Simulation summary

Mg30ZnTiO32 (P4/mmm) | r2SCAN+U | EFG Vzz (Zn): 0.41 ×10²¹ V/m² | EFG asymmetry (Zn): 0.08 | unsigned quadrupole coupling constant (QCC) of Zn: 1.22 MHz | highest ν_NQR(Zn): 0.366 MHz | EFG Vzz (Ti): 5.78 ×10²¹ V/m² | EFG asymmetry (Ti): 0.13